DFT results

tetragonal AgNi2VS4 [P-42m] was studied in MACE-MPA-0 (machine-learned potential), where its formation energy per atom equals -0.5 eV/atom. Within TM, tetragonal FeNi4In5 [P4/mmm] (remark: doubtful: it includes the strain energy of another functional's geometry) is found to have a formation energy per atom of -0.1 eV/atom. NbS3-I was studied in TM (remark: doubtful: it includes the strain energy of another functional's geometry), where its formation energy per atom equals -0.9 eV/atom. Hg2SnGeP4 [I-4] was studied in HSE06, where its formation energy per atom equals 0.0 eV/atom. Within r²SCAN, TaNb3As2Sb2 [Cm] is found to have a formation energy per atom of -0.5 eV/atom. Within PET-OMat-S (machine-learned potential), orthorhombic CaLuSi2 [Amm2] is found to have a formation energy per atom of -0.6 eV/atom. C10H12As2 [P-1] was studied in rVV10, where its formation energy per atom equals 0.0 eV/atom. trigonal NiPd3InBi [P3m1] was studied in MACE-MPA-0 (machine-learned potential), where its formation energy per atom equals -0.2 eV/atom. Within r²SCAN, orthorhombic Fe10Ga5Sn [Immm] (remark: doubtful: it relaxed to a cell whose proportions differ from the given one's by over 8%) is found to have a formation energy per atom of 0.0 eV/atom. Within vdW-DF, orthorhombic Mo3Pt4Co [Cmm2] is found to have a formation energy per atom of -0.1 eV/atom. Within RPA@r2SCAN, orthorhombic Cr2RuPt [Pmmm] is found to have a formation energy per atom of -0.1 eV/atom. PbSi4O9 [C2] was studied in r²SCAN, where its formation energy per atom equals -2.7 eV/atom. Within r2SCAN+D3(BJ), orthorhombic V2S5 [Pmmn] is found to have a formation energy per atom of -0.7 eV/atom. Within r2SCAN+rVV10, rhombohedral SiGeSb2Se6 [R-3] (R-3 site ordering, fraction of unlike pairs = 100%) (remark: doubtful: it includes the strain energy of another functional's geometry) is found to have a formation energy per atom of -0.3 eV/atom. orthorhombic PbCd2HgSe4 [Aem2] was studied in GGA-PBEsol, where its formation energy per atom equals -0.4 eV/atom. orthorhombic Sr2MgSe3 [Immm] was studied in r²SCAN, where its formation energy per atom equals -2.0 eV/atom. Experiment gives KO3Br (R3m) a formation enthalpy of -0.7466 eV/atom (298 K). Within TPSS, monoclinic KO3Br [P21/m] (remark: doubtful: it includes the strain energy of another functional's geometry) is found to have a formation energy per atom of -0.6 eV/atom. Within HSE06, Cs2PbSi [Cmcm] (remark: doubtful: it includes the strain energy of another functional's geometry) is found to have a formation energy per atom of 0.2 eV/atom. Within PET-OMat-S (machine-learned potential), stannite-type Cu2CoGeSe4 (remark: not the ground state) is found to have a formation energy per atom of -0.2 eV/atom. orthorhombic SiSeS [Pbcm] (Pbcm site ordering, fraction of unlike pairs = 33%) was studied in MACE-MPA-0 (machine-learned potential) (remark: doubtful: it includes the strain energy of another functional's geometry), where its formation energy per atom equals -0.6 eV/atom. orthorhombic VNb2WSe8 [Pmm2] was studied in rVV10, where its formation energy per atom equals -0.7 eV/atom. CsVCl6 [F-43m] was studied in PET-OMat-S (machine-learned potential), where its formation energy per atom equals -1.5 eV/atom. monoclinic RePt3S8 [C2/m] was studied in MACE-MPA-0 (machine-learned potential) (remark: doubtful: it includes the strain energy of another functional's geometry), where its formation energy per atom equals -0.3 eV/atom. NbWAu8 [P4/m] was studied in SCAN, where its formation energy per atom equals 0.1 eV/atom. TiAgCu2 [Pmm2] was studied in HSE06 (remark: doubtful: it includes the strain energy of another functional's geometry), where its formation energy per atom equals 0.2 eV/atom. monoclinic Co6Ag [C2/m] was studied in SOGGA11 (remark: doubtful: it includes the strain energy of another functional's geometry), where its formation energy per atom equals 0.2 eV/atom. Within HSE06, tetragonal Ti4CrMoPt2 [P4/mmm] (remark: doubtful: a missing or small moment may come from starting with too little spin, or none) is found to have a formation energy per atom of -0.5 eV/atom. monoclinic YSc4GaN6 [P2/m] was studied in r²SCAN, where its formation energy per atom equals -1.8 eV/atom. Within LDA, rhombohedral Ga3AlBAs5 [R3m] is found to have a formation energy per atom of -0.2 eV/atom. Within PET-OMat-S (machine-learned potential), orthorhombic Ba2CoNiN2 [Pmmm] is found to have a formation energy per atom of -0.4 eV/atom. Within GGA-PBEsol, tetragonal Ti3TaRu3Co [P4mm] is found to have a formation energy per atom of -0.6 eV/atom. cubic Pb2CoNbO6 [Fm-3m] was studied in HSE06, where its formation energy per atom equals -1.7 eV/atom.